| Compound | Theory | Result | experiment |
|---|---|---|---|
| apatite Ca5(PO4)3F | r2SCAN meta-GGA | ΔHf -3.26 eV/atom | formation enthalpy = -13744 kJ/mol for Ca10(PO4)6F2, or -3.3916 eV/atom (fluoroapatite, single crystal, 298 K) |
| zinc-blende InSb | BEEF-vdW | zone-center transverse-optic mode frequency ωTO 161 cm^-1 | zone-centre TO phonon = 179 cm⁻¹ (300 K) |